Computed values

crystal, space group, method, B_0 [GPa]
CsCl-type RuSi, Pm-3m, r²SCAN, 283
HfTa2C3, P-3m1, SevenNet-0 (machine-learned potential), 293